First-principles data

Formula  Space group  System  Theory  Remark  Result
PdCoGeSi  Pmn21  -  PET-OMat-S (machine-learned potential)  -  G_Hill 61.90 GPa; Hill Young's modulus EH 163.8 GPa
bismuth telluride (Bi2Te3)  -  2D slab, under an in-plane biaxial strain of +0.5%  PBEsol  -  lowest ω_opt(Γ) (< 0 if imaginary) 36.60 cm-1
WFe2  P63/mmc  -  rSCAN  -  N(E) within ~0.4 eV of EF 0.951 states/eV per atom; spin polarisation near the Fermi level -7.53 %; highest spin magnetic moment among all atomic sites 2.391 μB
InBPSb  R3m  -  rev-vdW-DF2  -  volume 20 Å³/atom
calcite calcium carbonate  -  biaxially strained by +1.6% in the (0001) plane  r²SCAN+D4  -  calculated band gap 5.7 eV
TaNb7C4N4  C2  -  LDA  -  N(E) within ~0.4 eV of EF 0.532 states/eV per atom
PbGeSe2Te  -  2D slab, with the lattice vectors of PbSnSe2Te  r2SCAN  doubtful  work function φ 6.0 eV
lead zinc sulfide Pb2ZnS3  I4/mmm  -  PBE  -  density 6.408 g/cc; average nearest-neighbor distance 2.499 Å; a 4.180 Å; unit-cell edge length c 17.08 Å; mean radius of the first coordination shell around the sulfur site 2.727 Å